Computed values

Task: estimate the r²SCAN with HSE06 band edges result for Be incorporated on the Ge sublattice in zinc-blende Ge$_{0.5}$Si$_{0.5}$ (with the pure elements as reservoirs) (remark: not checked against measurements).
Answer: formation energy (E$_{F}$ = E$_{g}$/2) 1.40 eV and ground-state defect charge for E$_{F}$ − E$_{V}$ = E$_{g}$/2 -2 e

Q: What does rev-vdW-DF2 with HSE06 band edges give for Ir incorporated on the Ga sublattice in alpha-GaN (with the pure elements as reservoirs) (remark: not checked against measurements)?
A: The formation energy (E$_{F}$ = E$_{g}$/2) is 5.32 eV and the ground-state defect charge for E$_{F}$ − E$_{V}$ = E$_{g}$/2 is 1 e.

Q: What does rev-vdW-DF2 with HSE06 band edges give for Zr incorporated on the Hf sublattice in m-HfO$_{2}$ (with the pure elements as reservoirs) (remark: not checked against measurements)?
A: The formation energy (E$_{F}$ = E$_{g}$/2) is 0.14 eV and the ground-state defect charge for E$_{F}$ − E$_{V}$ = E$_{g}$/2 is 0.00 e.

Task: estimate the HSE06 result for Se on C's site in 4H-SiC [P63mc] (on the 2b site with 4 Si neighbours at a mean 1.88 Å, with the pure elements as reservoirs) (remark: not checked against measurements).
Answer: formation energy (E$_{F}$ = E$_{g}$/2) 3.40 eV, ground-state defect charge for E$_{F}$ − E$_{V}$ = E$_{g}$/2 2 e and formation energy (charge +2, Fermi level at VBM) 0.26 eV